{"formula": "TaAlSn", "sg": "#74", "xc": "PBEsol", "remark": "doubtful: the cell and its end members may not have kept one structure", "formation energy referenced to the I4/mcm phases of TaSn2 and TaAl2 [meV per atom]": 41.79}
{"formula": "Ta2Al3Sn", "sg": "Fmmm", "xc": "PBEsol", "remark": "doubtful: the cell and its end members may not have kept one structure", "formation energy referenced to the I4/mcm phases of TaSn2 and TaAl2 [meV per atom]": -12.63}